1. Al1 N1, $\mathrm{C_{i}}$, charge state -2, free-carrier scattering neglected, defect concentration 1 × 10²⁰ cm⁻³, directionally averaged: PBEsol (partly with r2SCAN force constants) + T-matrix and Boltzmann transport (remark: the same calculation in r2SCAN missed its lab check on dopants that give free carriers; the defect's scattering is probably a little low; from a small supercell, whose images affect the defect strongly) lattice thermal conductivity suppression (1 − κ$_{L}$/κ$_{L}$,0) at room temperature 60 %, additional thermal resistivity at room temperature 4.8 m K/kW
2. 4H-SiC (P6$_{3}$mc), $\mathrm{Ta_{Si}}$, 4H structure, k site of the Si sublattice, defect charge +1, 1e20 defects per cm³, phonon-carrier scattering excluded, isotropic average: PBEsol (partly with r2SCAN force constants) + T-matrix and Boltzmann transport (remark: the same calculation in r2SCAN missed its lab check on dopants that give free carriers; the defect's scattering is probably a little low; from a small supercell, whose images affect the defect strongly) lattice thermal conductivity suppression (1 − κ$_{L}$/κ$_{L}$,0) at room temperature 71 %, additional thermal resistivity at room temperature 5.7 m K/kW
3. As1 Ga1, $\mathrm{F_{As}}$, 1E20 defects/cm3 of charge +2, F relaxes away from the ideal site, phonon scattering by carriers not included: PBEsol (partly with r2SCAN force constants) + T-matrix and Boltzmann transport (remark: the same calculation in r2SCAN missed its lab check on dopants that give free carriers; the defect's scattering is probably a little low) lattice thermal conductivity suppression (1 − κ$_{L}$/κ$_{L}$,0) at room temperature 58 %, additional thermal resistivity at room temperature 39 m K/kW
4. Ga1 N1, $\mathrm{Bi_{Ga}}$, defect charge q = 0, n$_{def}$ = 1 × 10^20 cm^-3, orientation-averaged: HSE06 (partly with r2SCAN force constants) + T-matrix and Boltzmann transport (remark: the same calculation in r2SCAN missed its lab check) lattice thermal conductivity suppression (1 − κ$_{L}$/κ$_{L}$,0) at room temperature 67 %, additional thermal resistivity at room temperature 8.6 m K/kW
5. Mg1 O1, vanadium substituting for Mg, neutral defect with 3 unpaired electrons, concentration 1 × 10²⁰ cm⁻³: PBEsol (partly with r2SCAN force constants) + T-matrix and Boltzmann transport (remark: the same calculation in r2SCAN missed its lab check; leaves out scattering by the defect's spin or reorientation) lattice thermal conductivity suppression (1 − κ$_{L}$/κ$_{L}$,0) at room temperature 10 %, additional thermal resistivity at room temperature 2.1 m K/kW
6. C (Fd-3m), As on C's site, charge +1, no free-carrier scattering, 1e20 defects/cm³: PBEsol (partly with r2SCAN force constants) + T-matrix and Boltzmann transport (remark: the same calculation in r2SCAN missed its lab check on dopants that give free carriers; from a small supercell, whose images affect the defect strongly) lattice thermal conductivity suppression (1 − κ$_{L}$/κ$_{L}$,0) at room temperature 74 %, additional thermal resistivity at room temperature 1.3 m K/kW
7. c-BAs, $\mathrm{Sb_{As}}$, with 1 × 10²⁰ cm⁻³ of charge-neutral defects: HSE06 (partly with r2SCAN force constants) + T-matrix and Boltzmann transport (remark: the same calculation in r2SCAN missed its lab check) lattice thermal conductivity suppression (1 − κ$_{L}$/κ$_{L}$,0) at room temperature 85 %, additional thermal resistivity at room temperature 3.6 m K/kW
8. beta-Si$_{3}$N$_{4}$, $\mathrm{B_{Si}}$, charge state -1, free-carrier scattering neglected, defect concentration 1 × 10²⁰ cm⁻³, directionally averaged: r2SCAN + T-matrix and Boltzmann transport (remark: this method missed its lab check on dopants that give free carriers; the defect's scattering is probably a little low; this method makes the pure crystal's conductivity far too high; a defect's relative effect may be much too large) lattice thermal conductivity suppression (1 − κ$_{L}$/κ$_{L}$,0) at room temperature 17 %
9. zinc-blende Ge$_{0.5}$Si$_{0.5}$, $\mathrm{Be_{Ge}}$, ordered host, 1×10²⁰ defects per cm³ in charge state -2, excluding free-carrier scattering: HSE06 (partly with r2SCAN force constants) + T-matrix and Boltzmann transport (remark: the same calculation in r2SCAN missed its lab check on dopants that give free carriers; from a small supercell, whose images affect the defect strongly; the real, disordered material conducts heat much less well) lattice thermal conductivity suppression (1 − κ$_{L}$/κ$_{L}$,0) at room temperature 38 %, additional thermal resistivity at room temperature 4.7 m K/kW
10. Ga1 In1 O4 Zn1 (R3m), $\mathrm{Y_{In}}$, ordered structure, neutral defects, concentration 1 × 10²⁰ cm⁻³, directionally averaged: HSE06 (partly with r2SCAN force constants) + T-matrix and Boltzmann transport (remark: the same calculation in r2SCAN missed its lab check; the real, disordered material conducts heat much less well; probably a little high, from the phonon mesh) lattice thermal conductivity suppression (1 − κ$_{L}$/κ$_{L}$,0) at room temperature 2.5 %, additional thermal resistivity at room temperature 1.0 m K/kW
11. zinc-blende AlP (F-43m), Si on P's site, charge -1, no free-carrier scattering, 1e20 defects/cm³: PBEsol (partly with r2SCAN force constants) + T-matrix and Boltzmann transport (remark: the same calculation in r2SCAN missed its lab check on dopants that give free carriers; the defect's scattering is probably a little low; the change in the bonds probably reaches beyond the atoms calculated) lattice thermal conductivity suppression (1 − κ$_{L}$/κ$_{L}$,0) at room temperature 13 %, additional thermal resistivity at room temperature 1.8 m K/kW
12. Si, $\mathrm{Mo_{i}}$, with 1 × 10²⁰ cm⁻³ of charge-neutral defects: PBEsol (partly with r2SCAN force constants) + T-matrix and Boltzmann transport (remark: the same calculation in r2SCAN missed its lab check; from a small supercell, whose images affect the defect strongly) lattice thermal conductivity suppression (1 − κ$_{L}$/κ$_{L}$,0) at room temperature 55 %, additional thermal resistivity at room temperature 9.3 m K/kW
13. zinc-blende AlAs (F-43m), P on Al's site, neutral, 1e20 defects/cm³: PBEsol (partly with r2SCAN force constants) + T-matrix and Boltzmann transport (remark: the same calculation in r2SCAN missed its lab check; from a small supercell, whose images affect the defect strongly; the force constants are rough) lattice thermal conductivity suppression (1 − κ$_{L}$/κ$_{L}$,0) at room temperature 67 %, additional thermal resistivity at room temperature 28 m K/kW
14. Al1 Sb1, $\mathrm{Be_{Al}}$, N$_{defect}$ = 1e20 cm^-3, charge state -1, free-carrier scattering omitted: HSE06 (partly with r2SCAN force constants) + T-matrix and Boltzmann transport (remark: the same calculation in r2SCAN missed its lab check on dopants that give free carriers; the defect's scattering is probably a little low) lattice thermal conductivity suppression (1 − κ$_{L}$/κ$_{L}$,0) at room temperature 28 %, additional thermal resistivity at room temperature 5.6 m K/kW
15. O1 Zn1, $\mathrm{Ca_{Zn}}$, defect charge q = 0, n$_{def}$ = 1 × 10^20 cm^-3, orientation-averaged: r2SCAN + T-matrix and Boltzmann transport (remark: this method missed its lab check) lattice thermal conductivity suppression (1 − κ$_{L}$/κ$_{L}$,0) at room temperature 22 %, additional thermal resistivity at room temperature 5.7 m K/kW
16. corundum-type Ga$_{2}$O$_{3}$, $\mathrm{Fe_{i}}$, charge state +2, 4 unpaired electrons, free-carrier scattering neglected, defect concentration 1 × 10²⁰ cm⁻³, directionally averaged: HSE06 (partly with r2SCAN force constants) + T-matrix and Boltzmann transport (remark: the same calculation in r2SCAN missed its lab check on dopants that give free carriers; the defect's scattering is probably a little low; leaves out scattering by the defect's spin or reorientation) lattice thermal conductivity suppression (1 − κ$_{L}$/κ$_{L}$,0) at room temperature 22 %, additional thermal resistivity at room temperature 19 m K/kW